orthorhombic iron phosphate (FePO4) [#61] by r²SCAN+U -> density 2.63 g/cm³, energy above competing phases 30 meV/atom; vs experimental value: density = 2.663 g/cm³ (ζ, crystal structure)
monoclinic SiPN3 [#9] by r2SCAN -> density 2.99 g/cm³, cohesive energy 5.29 eV/atom
Sr2GeTe2Se2 [P21/m] by r²SCAN+rVV10 -> density 5.11 g/cm³, energy above competing phases 43 meV/atom, cohesive energy 3.96 eV/atom
hexagonal Mn5Si3 by r2SCAN -> density 5.89 g/cm³, energy above competing phases -60 meV/atom, cohesive energy 4.15 eV/atom, states at Fermi level 0.35 per eV per atom; vs experimental value: density = 6.024 g/cm³ (Mn5Si3 type)
cubic In2V2O7 [#227] by r²SCAN+U+rVV10 -> density 6.22 g/cm³, energy above competing phases 64 meV/atom
orthorhombic LaGeSb [#63] by r2SCAN -> density 6.74 g/cm³, energy above competing phases 94 meV/atom, cohesive energy 4.38 eV/atom, states at Fermi level 0.29 per eV per atom
triclinic Ca16MnSi7O32 [#1] by r2SCAN -> density 3.37 g/cm³, energy above competing phases 37 meV/atom, cohesive energy 6.09 eV/atom
tetragonal BaTb2PdO5 [#127] by r2SCAN -> density 8.48 g/cm³, energy above competing phases -21 meV/atom